Q: What does DFT (r2SCAN) give for cubic (B1) Al0.75Sc0.25N with 4.17% cation-site Zn and 4.17% anion-site O substitution (fully relaxed, single Al34Sc12Zn2N46O2 SQS) (remark: the same calculation in r2SCAN+rVV10 missed its lab check)?
A: The energy referenced to the wurtzite polymorph is 223.0 meV per formula unit.

Task: estimate the rev-vdW-DF2 result for the reaction Si(CH3)3(OC(CF3)(CHC(CF3)(O)))* → hfac* + Si(CH3)3* on Cu(111) (hfac: hexafluoroacetylacetonate) (remark: not checked against measurements).
Answer: reaction energy at infinite separation of the adsorbed species 0.46 eV

Task: estimate the scalar-relativistic r²SCAN result for a free pair of neutral strontium atoms (lowest state found, E_int/V_nn, with V_nn the nuclear repulsion energy) (remark: not checked against measurements).
Answer: screening function at r = 0.7 Å 0.0244, screening function at r = 0.8 Å 0.0177, screening function at r = 0.9 Å 0.0132, screening function at r = 1 Å 0.00995, screening function at r = 1.1 Å 0.00756 and screening function at r = 1.2 Å 0.00575

Q: What does RPBE give for an ordered alloy with S substituting for 1 of 8 P atoms in InP (F-43m, #216) (charge-neutral In8P7S cell with F-43m symmetry, sheared on the (111) plane in the [11-2] direction, remaining stresses relaxed to zero)?
A: The shear force per unit deformed area at 1.4% shear strain is 0.26 GPa, the shear force per unit deformed area at 3.5% shear strain is 0.63 GPa, the shear force per unit deformed area at 7% shear strain is 1.19 GPa, the shear force per unit deformed area at 10.5% shear strain is 1.66 GPa, the shear force per unit deformed area at 14% shear strain is 2.01 GPa and the shear force per unit deformed area at 17.5% shear strain is 2.27 GPa.

Q: What does r²SCAN+rVV10 give for a SrTiO3–BaZrO3 perovskite superlattice with (001) orientation (period of 1 + 1 cation planes, relaxed to zero stress) (remark: not checked against measurements)?
A: The formation energy relative to 0.5 perovskite SrTiO3 + 0.5 perovskite BaZrO3 is 150.9 meV per formula unit.

Q: What does DFT (r2SCAN) give for an O atom (bonded to 2 In, 1 Ga and 1 Zn; 3.20 Å from the defect) at an O vacancy holding one H (charge -1; as H on metal; the missing O was bonded to 2 In and 1 Zn; nearest metals In at 1.9 Å, Zn at 2.2 Å, In at 2.2 Å, Ga at 3.3 Å and Ga at 3.6 Å) in InGaZnO4 in the amorphous state (remark: such values missed their lab check; a learned potential made the glass; it may ionize in a larger cell; metals trap two of the electrons, and in HSE06 such forms are almost never as stable as charge +1; includes a lasting rearrangement of the glass)?
A: The electric quadrupole coupling constant C_Q of the O-17 nucleus is 2.97 MHz and the electric-field-gradient (EFG) asymmetry η is 0.69.

Q: What does B2GP-PLYP-D3(BJ)//ωB97X-D3(BJ) give for the ionizing collision of an electron with a free SnH3(NH2) molecule producing SnH2(NH2) + H⁺ + 2e (remark: not checked against measurements)?
A: The 0 K thermochemical limit for the reaction is 16.58 eV.

Q: What does HISS give for a Si dangling bond (backed by three O) with added Cl near the interface of nitrided SiO2 on Si(001) (5.9 Å deep in a-SiO2, measured from interface 1) (remark: one site in one model; the site was built around H, so may be tight; a lower structure may be missing; not checked against measurements)?
A: The energy of passivation with Cl2 molecules as the source or sink of atoms (E_F midway between the Si VBM and CBM, negative if exothermic) is -2.55 eV and the passivation energy with HCl, releasing 1/2 H2 (negative if exothermic, Fermi level at Si midgap) is -1.53 eV.

Q: What does r²SCAN ΔSCF on r²SCAN+rVV10 geometries give for an Al atom (in C2H6AlO3; bonded to 2 C, and to 2 O of the surface) of the adsorbed product of the step O-AlMe2* + O3 → O-AlMe(CH2-OOOH)* (earlier: AlMe3 monomer binds at O-H and loses Me as CH4) on SiO2(101) (α-cristobalite, single SiOH: 4.9 nm⁻²) (coverage 0.61 × 10¹⁴ cm⁻²) (remark: not checked against measurements; the product may have lower forms)?
A: The XPS chemical shift of Al 2p3/2 with respect to Al bound to 3 C in gaseous trimethylaluminium is 0.13 eV, the initial-state part of the Al 2p3/2 shift (relative to Al bonded to 3 C in gaseous AlMe3) is 0.91 eV and the final-state (screening) part of the Al 2p3/2 shift (relative to Al bonded to 3 C in gaseous AlMe3) is -0.78 eV.

Task: estimate the B2GP-PLYP-D3(BJ)//ωB97X-D3(BJ) result for gaseous TiFCl2 (name: dichlorofluorotitanium) (remark: not checked against measurements).
Answer: adiabatic ionization energy 8.99 eV, vertical first electron affinity 1.33 eV, EA_adiab 1.72 eV and vertical photodetachment energy of the anion 2.16 eV

Task: estimate the LAK result for ZrCuSi (Pnma) (r2SCAN structure, axes b < a < c).
Answer: v_F (Fermi-surface average) 4.03 ×10⁵ m/s

Q: What does rev-vdW-DF2 give for the reaction MoF5(g) + 13/4 SiH3Cl(g) → MoSi2(s) + 5/4 SiF4(g) + 13/4 H2(g) + 13/4 HCl(g) (remark: this method missed its lab check, putting depositions too far uphill)?
A: The E_elec(products) − E_elec(reactants) is -5.17 eV, the ΔG at 200 °C with each gas at 1 bar is -6.72 eV, the ΔG at 300 °C with each gas at 1 bar is -7.02 eV and the ΔG at 400 °C with each gas at 1 bar is -7.32 eV.

Q: What does transition-state theory on rev-vdW-DF2//r²SCAN+rVV10 give for tetraisopropoxohafnium adsorbed on bare C54-TiSi2(001) (1.57 nm² cell) (remark: not checked against measurements; includes a rearrangement of the surface; the slab has a lower form)?
A: The Arrhenius desorption activation energy of the intact molecule at 250 °C is 3.78 eV, the log10 of the rate coefficient for molecular desorption in s⁻¹ at 150 °C is -21.8, the log10 of the rate coefficient for molecular desorption in s⁻¹ at 250 °C is -13.2, the log10 of the rate coefficient for molecular desorption in s⁻¹ at 350 °C is -7.3 and the log10 of the rate coefficient for molecular desorption in s⁻¹ at 450 °C is -3.2.

Q: What does DFT (r2SCAN) give for wurtzite AlN co-doped with Mg (25% of cation sites) and Zr (25% of cation sites) (fully relaxed, single Al24Mg12Zr12N48 SQS) (remark: not checked against measurements)?
A: The cell parameter a is 3.332 Å and the c is 5.029 Å.

Task: estimate the DFT (r2SCAN) result for Sn-doped, O-deficient polar orthorhombic Pca2_1 Hf0.5Zr0.5O2 with Sn on 6.25% of cation sites and uncompensated vacancies on 3.12% of O sites (fully relaxed, one Hf15Zr15Sn2O62 special quasirandom structure (SQS), single-domain, x_1 along the long axis and x_3 along P, with P referenced to fluorite) (remark: not checked against measurements).
Answer: piezoelectric coefficient d33 -1.0 pm/V, piezoelectric coefficient d31 -4.6 pm/V, piezoelectric coefficient d32 -3.1 pm/V, piezoelectric coefficient d15 -5.0 pm/V, piezoelectric coefficient d24 7.6 pm/V and effective piezoelectric coefficient d33,f of a clamped film along c -3.17 pm/V

Task: estimate the transition-state theory on optB88-vdW//r²SCAN+rVV10 result for tris(dimethylamino)silane adsorbed on a full inhibitor layer of aniline (bound by aniline → C6H6N* + ½ H2; 1.9 per nm²), less one molecule per cell, on bare Ru(0001) surface (1.57 nm² supercell) (remark: not checked against measurements; with estimated vibrations).
Answer: Arrhenius desorption activation energy of the intact molecule at 250 °C 1.24 eV, log10 of the rate coefficient for molecular desorption in s⁻¹ at 150 °C 6.2, log10 of the rate coefficient for molecular desorption in s⁻¹ at 250 °C 9.0 and log10 of the rate coefficient for molecular desorption in s⁻¹ at 350 °C 10.9

Q: What does optB88-vdW//rev-vdW-DF2 give for the (210) surface of PdAl (P213) (outer planes as cut: Pd/Al/Al/Pd at depths of 0.0/0.1/0.2/0.3 Å) (remark: not checked against measurements)?
A: The E_surf is 1.95 J m-2.

Q: What does DFT (r2SCAN) give for the [1-210]-tilt symmetric grain boundary on (30-34) in hcp-Os?
A: The nearest-neighbour Os–Os spacing (minimum) is 2.34 Å.

Q: What does scalar-relativistic Hartree-Fock give for an isolated pair of neutral Lu and Tl atoms (lowest electronic state found, classical scattering by the repulsive part of the potential, by centre-of-mass energy) (remark: not checked against measurements)?
A: The momentum transfer cross-section σ_mt at a collision energy of 100 eV is 5.87 Å², the momentum transfer cross-section σ_mt at a collision energy of 300 eV is 3.77 Å², the momentum transfer cross-section σ_mt at a collision energy of 1000 eV is 2.22 Å² and the momentum transfer cross-section σ_mt at a collision energy of 3000 eV is 1.30 Å².

Q: What does ωB97M-V/SMD//B3LYP-D4 give for aqueous Si-Ge scission with F⁻ as the etching species (SiH2F-GeH3 cluster for SiGe) (3 additional explicit water molecules, 1 M etchant, associative mechanism) (remark: this method missed its lab check)?
A: The E_el(TS4, H transfer) − E_el(separated reactants) is -26.0 kJ/mol and the ΔE_el(separated reactants → product complex) is -152.8 kJ/mol.

Q: What does LAK ΔSCF on r²SCAN geometries give for an O atom (neighbours Zn at 1.91 Å (which has 4 O), Zn at 1.96 Å (4 O), Zn at 1.97 Å (4 O), Zn at 2.09 Å (5 O)) in amorphous In-Ga-Zn-O (In:Ga:Zn = 1:3:6) (quenched sample no. 4, free of defects) (remark: not checked against measurements; a learned potential made the glass)?
A: The O 1s XPS binding energy shift vs. the mean over O atoms in the defect-free film is -0.15 eV.

Task: estimate the transition-state theory on optB88-vdW//r²SCAN+rVV10 result for the reaction [C6H13S]* + Mo(CO)6 → [C6H13S]Mo(CO)5* + CO at a full inhibitor layer of hexanethiol (bound by HexSH → C6H13S* + ½ H2; 6.1 per nm²) on bare W(110) (1.48 nm² cell, gas at 10 Pa) (remark: not checked against measurements; a higher saddle may lie on the way; from a constrained structure, not a true saddle; other bonds change too; the separated products may be too high; the top may be a constrained point on the way into the layer; with estimated vibrations).
Answer: log10(r_net / s⁻¹) per site at 150 °C, competing reactions neglected -37.7, log10(r_net / s⁻¹) per site at 250 °C, competing reactions neglected -31.0 and log10(r_net / s⁻¹) per site at 350 °C, competing reactions neglected -26.4

Q: What does CCSD(T)//ωB97X-D3(BJ) give for the reaction Zr(O)H(g) + e⁻ → ZrO⁺(g) + H(g) + 2e⁻ (remark: not checked against measurements; some of this molecule's thresholds have a large triples correction)?
A: The 0 K thermochemical limit for the reaction is 9.57 eV.

Task: estimate the ωB97M-V//ωB97X-D3(BJ) result for gaseous InMe2(CH2Ph) (name: (benzyl)dimethylindium).
Answer: contribution of carbon 2p atomic orbitals to the molecular orbital that loses an electron on vertical ionization 87 %, contribution of indium 5p atomic orbitals to the molecular orbital that loses an electron on vertical ionization 6 % and r.m.s. radius of the orbital that loses an electron on vertical ionisation 2.4 Å

Q: What does hybrid DFT (HSE06) give for a regular Ge-Ge bond near the interface of GeO2 on Ge(001) (1.1 Å into the Ge from interface 1, total charge 0, reaction: among the atoms of Ge-Ge + NH3, a step that breaks Ge-Ge, Ge-Ge, Ge-N and N-H and forms Ge-H, Ge-N and Ge-H) (remark: one path at one site in one model; not checked against measurements)?
A: The ΔE = E_final − E_initial is 2.72 eV.

Q: What does rev-vdW-DF2 give for SiI2N(C(CH3)(NCH3))(CH3) adsorbed on Ru/Si-terminated CsCl-type RuSi(110)?
A: The Bader charge on the adsorbate (net) is -0.27 e, the ΔΦ upon adsorption (1 adsorbate per 0.97 nm²) is -1.15 eV and the highest harmonic vibrational frequency of the adsorbate is 3086 cm⁻¹.

Q: What does r²SCAN-D4/SMD//B3LYP-D4 with no outer waters and a literature proton hydration energy give for the solution-phase equilibrium [MoF6(OH)]⁻ ⇄ [MoOF6]²⁻ + H⁺ (solvent: water) (remark: the same calculation in ωB97M-V/SMD missed its lab check; the method's mean absolute error on like measurements is 4.0 log units)?
A: The negative base-10 logarithm of the acid dissociation constant at 25 °C is -8.5.

Task: estimate the r²SCAN+rVV10 result for a shorted MIM structure with cobalt-terminated CoAl(001) plates and a (001)-oriented P4mm BaTiO3 insulator (17 cation layers, BaO-terminated, CsCl-type CoAl strained to match the film, abrupt interfaces, single domain, layers numbered from the interface the polarization points away from) (remark: not checked against measurements).
Answer: mean net Bader charge on the cations of cation layer 7 1.56 e, mean net Bader charge on the cations of cation layer 8 2.30 e, mean net Bader charge on the cations of cation layer 9 1.56 e, mean net Bader charge on the cations of cation layer 10 2.30 e, mean net Bader charge on the cations of cation layer 11 1.56 e and mean net Bader charge on the cations of cation layer 12 2.30 e

Q: What does ωB97M-V//ωB97X-D3(BJ) give for the gas-phase dissociative ionization e⁻ + Hf(MeCp)Me → HfMe⁺ + MeCp + 2 e⁻ (remark: not checked against measurements; spin-contaminated)?
A: The 0 K thermochemical limit for the reaction is 10.68 eV.

Task: estimate the rev-vdW-DF2 result for MoO(CH2CHCH2) on the (110) surface of molybdenum.
Answer: Bader charge on the adsorbate (net) -1.45 e, ΔΦ upon adsorption (1 adsorbate per 1.12 nm²) -0.61 eV and highest harmonic vibrational frequency of the adsorbate 3054 cm⁻¹

Task: estimate the r²SCAN+rVV10 result for a surface Al atom (bonded to 5 O, and to O of the adsorbate; 2.0 Å below the adsorbate-free surface's top heavy atom) beside intact adsorbed butanal on am-Al2O3 with a surface OH concentration of 7.2 per nm² (coverage 0.90 × 10¹⁴ cm⁻²) (remark: one small patch, and a learned potential made the glass; the surface is metastable, as it has a lower form).
Answer: smallest bond length d(Al–O) 1.83 Å, maximum bond distance r_max(Al–O) 2.07 Å and length of the Al-O bond to the adsorbed species 1.98 Å

Q: What does DFT (r2SCAN) give for LaPt5 (P6/mmm, #191) (r²SCAN geometry)?
A: The ρ₀λ product along a (constant mean free path approximation) is 14.6 ×10⁻¹⁶ Ω m², the product of bulk resistivity and electron mean free path for current along c, with constant mean free path is 7.07 ×10⁻¹⁶ Ω m² and the ρλ product (constant mean free path, from the direction-averaged conductivity) is 10.8 ×10⁻¹⁶ Ω m².